hybrid DFT (HSE06) predicts that an adatom of Ti on the S face on free-standing monolayer WSSe (Janus 2H) has a stable charge state, max. of 2 e and a lower end of the range of stable charges of 0.00 e.